Calculated properties

| crystal | space group | system | method | mean electron effective mass [m_e] |
|---|---|---|---|---|
| tin(II) oxide | Pmn21, No. 31 | -1.5% (100) biaxial strain, out-of-plane dimension fixed | r2SCAN+rVV10 | 0.32 |
| epsilon-Bi2O3 | Pccn | -2.4% biaxial strain in the (001) plane | DFT-PBEsol | 0.51 |